First-principles data

[PBEsol on HSE06 geometries] c-In2O3, Mg_In-Si_In, charge +1, spin 1/2, on the In site with 6 O at a mean 2.18 Å and the In site with 6 O at a mean 2.19 Å, about C1 symmetry, nucleus: In with 6 O at 2.13 to 2.34 Å, 2.13 Å from the atom with the most spin (remark: a lower, rearranged state exists; the isotropic part lacks core polarization): isotropic part of the ¹¹⁵In hyperfine interaction = -134 MHz, anisotropic ¹¹⁵In hyperfine interaction constant b (A∥ = a + 2b) = -2.43 MHz